First-principles data

ordered InSe0.75S0.25 (space group R3m), (0001) plane strained biaxially by +2% by r²SCAN+D3(BJ) → cell volume per atom 29.4 Å^3/atom
L12 TiIr3, (001) plane strained biaxially by -1% by DFT (LDA) (remark: without LO-TO splitting) → highest-frequency Γ mode without LO–TO splitting 228 1/cm
CaHOF (space group R3m), (0001) plane strained biaxially by +0.8% by hybrid DFT (HSE06) → lowest optical-branch frequency at the BZ center (negative for an imaginary mode) 229.6 1/cm
Ti2CuAl3 (space group R-3m), +1.5% biaxial strain in the (11-20) plane by PBEsol+DMFT → largest lasting magnetic moment of any d shell in the paramagnetic regime 0.399 Bohr magnetons, maximum equal-time d-shell moment 1.690 Bohr magnetons, QP mass enhancement 1.312